Computed values

AgSbH6 [P4/mmm], P4/mmm order with 33% unlike pairs by WC => N(E) within ~0.4 eV of E_F 0.146 states/eV per atom
Ga2Al4As3N3 [P3m1] by HSE06 => N(E) within ~0.4 eV of E_F 0.044 states/eV per atom
Hg5Cd2Te7 [R-3m] by PBEsol => N(E) within ~0.4 eV of E_F 0.476 states/eV per atom
Ti2Al3Co3 [R-3m] by PBEsol (remark: doubtful: the average over energy may be far from the value at the Fermi level itself, and can even change the other way) => N(E) within ~0.4 eV of E_F 0.754 states/eV per atom
TaMo3Se8 [P-6m2], -1.6% biaxial strain in the (0001) plane by LDA => N(E) within ~0.4 eV of E_F 0.216 states/eV per atom
Ni5In [Cmmm], no spin by WC => N(E) within ~0.4 eV of E_F 1.647 states/eV per atom
Mg3RhO6 [R-3] by v2-sregTM (remark: doubtful: a missing or small moment may come from starting with too little spin, or none) => N(E) within ~0.4 eV of E_F 0.641 states/eV per atom
In4Ga3P5Bi2 [R3m] by optPBE-vdW => N(E) within ~0.4 eV of E_F 0.382 states/eV per atom
FeAu2In [Pmmm], +3% uniaxial strain along [100] by PBEsol => N(E) within ~0.4 eV of E_F 0.751 states/eV per atom, highest spin moment of any atom 2.682 μ_B, E_strained − E_unstrained 3.938 meV/atom, longitudinal stress in uniaxial tension (+) or compression (−) 2.470 GPa
InCuO [P21/m] by WC => N(E) within ~0.4 eV of E_F 0.170 states/eV per atom
Ti5Mo3 [P4/mmm] by BEEF-vdW => N(E) within ~0.4 eV of E_F 1.495 states/eV per atom
TaW2Mo5 [I4/mmm] by MS1 => N(E) within ~0.4 eV of E_F 0.459 states/eV per atom